(cyclopentadienyl)tris(dimethylamido)hafnium adsorbed on amorphous SiO$_{2}$ surface bearing 4.1 OH groups per nm² (in-plane cell area 1.45 nm²) was studied in r2SCAN+rVV10 (remark: one patch of a glass that a learned potential made; the slab has a lower form), where its Δμ per cell on adsorption (positive for positive end outward) equals 0.38 e Å, its ZPE correction to the adsorption energy equals 0.06 eV and its harmonic ΔS of adsorption at 250 °C and 1 bar equals -245 J/(mol K).